Simulation summary

monoclinic IrCo₅Te₁₂ (C2/m) by r2SCAN+rVV10 → DOS at the Fermi level 0.45 per eV per atom
tetragonal SnAg₂Cs₂S₄ (P4₂/mcm) by r2SCAN+rVV10 → number of electrons in occupied 5p states per Cs atom 6.0, barycentre of the filled part of the Cs 5p band referenced to the valence band edge Ev -8.40 eV, number of electrons in occupied 4d states per Ag atom 9.8, barycentre of the filled part of the Ag 4d band referenced to the valence band edge Ev -3.04 eV, number of electrons in occupied 5s states per Sn atom 1.2, barycentre of the filled part of the Sn 5s band referenced to the valence band edge Ev -8.74 eV
BaTa4S8 (P-1) by HSE06 → calculated bandgap energy 0.0 eV
orthorhombic InI (Cmcm) by r2SCAN + SOC → valence-band spin splitting 0.00 meV, k-linear spin-splitting coefficient of the valence band 0.00 eV Å, conduction-electron spin splitting 0.00 meV, coefficient α of the linear-in-k spin splitting in the conduction band 0.00 eV Å
rhombohedral PtLi₆KO₆ (R-3m) by r2SCAN → Js 0.085 T, spin polarisation P(EF) -100 %
tetragonal Zn₄Ni₅Nb (P4/mmm) by r2SCAN → calculated bandgap energy 0.0 eV
orthorhombic CuFeV (Cmcm) by r2SCAN → average spin moment per V atom including induced moments 1.76 Bohr magnetons, average spin moment per Fe atom including induced moments 2.2 Bohr magnetons
tetragonal CdCuAgSiTe₄ (I-4) by HSE06 → calculated minimum direct energy gap 1.17 eV, calculated Eg (with SOC) 0.94 eV, calculated Eg^dir (with SOC) 0.94 eV